Simulation summary

When copper replacing tantalum at the pure edge (1/2)⟨111⟩ dislocation in cubic Ta in No. 229 (Burgers vector 1/2⟨111⟩, line along ⟨112⟩, glide plane (110), one defect per 8.0 Å of line) is calculated with GGA-PBEsol, the distance from Cu to its nearest atom (in the bulk) is 2.82 Å and the Löwdin charge of Cu (in the bulk) is 0.68 e.

When a single interstitial Cu atom in a-Hf2Si2O5N2 (charge -1, mean over cells' lowest sites) is calculated with r²SCAN (remark: this method missed its lab check; a learned potential made the glass), the distance from Cu to its nearest atom is 1.98 Å.

When a single interstitial Cu atom in a-La2Si2O7 (charge -1, mean over cells' lowest sites) is calculated with r²SCAN (remark: this method missed its lab check; a learned potential made the glass), the distance from Cu to its nearest atom is 2.20 Å.

We ran GGA-PBEsol on copper on the molybdenum site at a pure edge dislocation with Burgers vector along ⟨100⟩ in cubic Mo in No. 229 (Burgers vector ⟨100⟩, line along ⟨011⟩, glide plane (011), one defect per 8.9 Å of line) and found that its distance from Cu to its nearest atom (at the core) is 2.51 Å, its Löwdin charge of Cu (at the core) is 0.62 e, its distance of its best site from the core's centre is 1.7 Å and its excess Voronoi volume of its best site in the clean core is -6.2 %.

We ran r²SCAN on Cu interstitial at the interstitial-type Frank partial dislocation in cubic Si in No. 227 (Burgers vector 1/3⟨111⟩, line along ⟨110⟩, fault plane (111), core structure: 5/7 ring, with every atom fourfold, one defect per 15.4 Å of line) and found that its distance from Cu to its nearest atom (at the core, charge +1) is 2.28 Å, its Löwdin charge of Cu (at the core, charge +1) is 0.84 e, its distance of its best site from the core's centre (charge +1) is 1.7 Å and its excess Voronoi volume of its best site in the clean core (charge +1) is 0.0 %.

When a single interstitial Cu atom in a-Zn2SiO4 (charge -1, mean over cells' lowest sites) is calculated with r²SCAN (remark: this method missed its lab check; a learned potential made the glass), the distance from Cu to its nearest atom is 1.92 Å.

When an extra Cu atom in amorphous HfAl2O5 (charge +1, mean over cells' lowest sites) is calculated with r²SCAN (remark: this method missed its lab check; a learned potential made the glass), the distance from Cu to its nearest atom is 1.94 Å.

When one Cu interstitial in carbon-doped oxide (SiCOH) with one in four bridges being CH2 (charge 0, mean over cells' lowest sites) is calculated with r²SCAN (remark: this method missed its lab check; the glass is a bond-switching model), the distance from Cu to its nearest atom is 1.50 Å.

We ran GGA-PBEsol on Cu_Al at the 60° 1/2⟨110⟩ dislocation in cubic Al in No. 225 (Burgers vector 1/2⟨110⟩, line along ⟨110⟩, glide plane (111), one defect per 8.5 Å of line) and found that its distance from Cu to its nearest atom (in the bulk) is 2.79 Å and its Löwdin charge of Cu (in the bulk) is 0.82 e.